Within PET-OMat-S (machine-learned potential), SnLiMg [F-43m] is found to have a G_VRH of 12.08 GPa, a Young's modulus (Voigt–Reuss–Hill average) of 33.15 GPa, a C11 of 60.18 GPa, a C12 of 34.94 GPa, a C44 of 11.73 GPa and a ν_H of 0.372.
PbSiCSn [Cm] was studied in PET-OMat-S (machine-learned potential), where its E_f equals 0.4 eV/atom.